{"compound": "RbLaAu4O8", "space_group": "I-4, #82", "method": "PBE+D3", "remark": "doubtful: it includes the strain energy of another functional's geometry", "formation energy [eV per atom]": -1.0}
{"compound": "GeSc2S4", "space_group": "I-4m2, #119", "method": "MACE-MPA-0 (machine-learned potential)", "formation energy [eV per atom]": -1.3}
{"compound": "Zr2Ni12P7", "space_group": "P-6, #174", "method": "DFT-PBE", "formation energy [eV per atom]": -0.8}
{"compound": "lutetium orthotantalate", "space_group": "Pnc2, #30", "method": "r²SCAN+rVV10", "remark": "doubtful: it relaxed to a cell whose proportions differ from the given one's by over 8%", "formation energy [eV per atom]": -3.6}
{"compound": "CdZn2Te3", "space_group": "Cm, #8", "system": "Cm ordering, 44% unlike pairs", "method": "PBE+D3(BJ)", "remark": "doubtful: it includes the strain energy of another functional's geometry", "formation energy [eV per atom]": -0.3}
{"compound": "LaGaTe3", "space_group": "P3m1", "method": "PBE+D3(BJ)", "formation energy [eV per atom]": -0.8}
{"compound": "Cd6S3Se2Te", "space_group": "P31m", "method": "DFT-PBE", "formation energy [eV per atom]": -0.6}
{"compound": "SnSiO3", "space_group": "P2/c", "method": "DFT-r2SCAN", "formation energy [eV per atom]": -2.3}
{"compound": "Ga8TeSe7", "space_group": "P3m1, #156", "method": "PBE+D3(BJ)", "formation energy [eV per atom]": -0.5}
{"compound": "vacancy-ordered double perovskite dipotassium hexaiodoplatinate", "space_group": "Fm-3m, #225", "method": "DFT-PBEsol", "formation energy [eV per atom]": -0.9}
{"compound": "Fe2PtNi", "space_group": "Pmmm, #47", "method": "MACE-MPA-0 (machine-learned potential)", "formation energy [eV per atom]": -0.1}
{"compound": "LiPd4HgAl2", "space_group": "R-3m, #166", "method": "PET-OMat-S (machine-learned potential)", "formation energy [eV per atom]": -0.6}
{"compound": "Cd4CBr4", "space_group": "I4/mmm, #139", "method": "DFT-PBE", "formation energy [eV per atom]": -0.1}
{"compound": "SnGe4Si", "space_group": "P21, #4", "method": "MACE-MPA-0 (machine-learned potential)", "formation energy [eV per atom]": 0.0}
{"compound": "KYHf2O6", "space_group": "Fm-3m", "method": "DFT-r2SCAN", "remark": "doubtful: it includes the strain energy of another functional's geometry", "formation energy [eV per atom]": -3.4}
{"compound": "Hg2AsCl", "space_group": "R3m, #160", "method": "DFT (LDA)", "formation energy [eV per atom]": -0.2}
{"compound": "NaLiTe2", "space_group": "P63/mmc, #194", "method": "DFT (LDA)", "formation energy [eV per atom]": -0.7}
{"compound": "Ga2B3N3P2", "space_group": "Cm, #8", "method": "PET-MAD-S 1.6 (machine-learned potential)", "formation energy [eV per atom]": -0.4}
{"compound": "Ge2Si5C5", "space_group": "P3m1", "method": "r²SCAN+rVV10", "formation energy [eV per atom]": 0.5}
{"compound": "In3GaSe2S2", "space_group": "P3m1, #156", "method": "PBE+D3", "remark": "doubtful: it includes the strain energy of another functional's geometry", "formation energy [eV per atom]": -0.6}
{"compound": "YSc2GaN4", "space_group": "I-4m2, #119", "method": "DFT-PBEsol", "formation energy [eV per atom]": -1.4}
{"compound": "rocksalt zirconium(IV) carbide", "space_group": "Fm-3m, #225", "method": "DFT-PBEsol", "formation energy [eV per atom]": -0.9, "lab value": "formation enthalpy -0.956 eV/atom (298 K)"}
{"compound": "MgPbS2", "space_group": "P4/mmm, #123", "method": "revPBE+D3(BJ)", "formation energy [eV per atom]": -1.0}
{"compound": "SnMoSSe3", "space_group": "P3m1, #156", "method": "r²SCAN+rVV10", "remark": "doubtful: it includes the strain energy of another functional's geometry", "formation energy [eV per atom]": -0.4}
{"compound": "Ge2SnN4", "space_group": "Pm, #6", "method": "DFT-PBEsol", "remark": "doubtful", "formation energy [eV per atom]": 0.0}
{"compound": "W2SeO9", "space_group": "P4/mmm, #123", "method": "DFT-PBEsol", "remark": "doubtful: it includes the strain energy of another functional's geometry", "formation energy [eV per atom]": -1.4}
{"compound": "BaSrTiSnO6", "space_group": "Pmmm", "method": "PW91", "formation energy [eV per atom]": -2.7}
{"compound": "Fe3CoPt3Ni5", "space_group": "Pmm2", "method": "DFT-r2SCAN", "remark": "doubtful: it includes the strain energy of another functional's geometry", "formation energy [eV per atom]": -0.2}
{"compound": "Co3NiAl4", "space_group": "R3, #146", "method": "PET-OMat-S (machine-learned potential)", "formation energy [eV per atom]": -0.5}
{"compound": "Pb2BiTaS6", "space_group": "C2/m", "method": "LAK", "remark": "doubtful: it includes the strain energy of another functional's geometry", "formation energy [eV per atom]": -0.7}
{"compound": "SnSi2O6", "space_group": "C222, #21", "method": "DFT-PBE", "formation energy [eV per atom]": -2.3}
{"compound": "PtPdGeSi", "space_group": "Pmc21", "method": "DFT-PBE", "remark": "doubtful: it includes the strain energy of another functional's geometry", "formation energy [eV per atom]": -0.5}